First-principles data

Calculations on Rh on Mg's site in MgO (Fm-3m) (charge +2, spin 1/2, about D4h symmetry, nucleus: Rh with 6 O at 1.99 to 2.04 Å, part of the defect and with the most spin) with PBEsol on HSE06 geometries (remark: transition-metal guests' couplings missed their lab check; the orbital term is left out, and may be large) yield an isotropic hyperfine constant a_iso of rhodium-103 of 26.0 MHz and an anisotropic ¹⁰³Rh hyperfine constant b (A∥ = a + 2b) of 21.2 MHz.
With r2SCAN on HSE06 geometries, we obtain for Rhᵢ in alpha-Al₂O₃ (charge +1, spin 1, about S6 symmetry, nucleus: Rh with 6 O at 2.15 Å and 2 Al at 2.24 Å, part of the defect and with the most spin) (remark: transition-metal guests' couplings missed their lab check; the orbital term is left out, and may be large) an isotropic hyperfine constant a_iso of rhodium-103 of 82.1 MHz and an anisotropic ¹⁰³Rh hyperfine constant b (A∥ = a + 2b) of 2.68 MHz.
With PBEsol on HSE06 geometries, we obtain for Rh(Ga) in monoclinic Ga₂O₃ (charge +2, spin 1, on the Ga site with 6 O at a mean 2.00 Å, about Cs symmetry, nucleus: Rh with 6 O at 1.91 to 2.01 Å, part of the defect and with the most spin) (remark: transition-metal guests' couplings missed their lab check; the orbital term is left out, and may be large) an isotropic hyperfine constant a_iso of rhodium-103 of 21.5 MHz and an anisotropic ¹⁰³Rh hyperfine constant b (A∥ = a + 2b) of -8.61 MHz.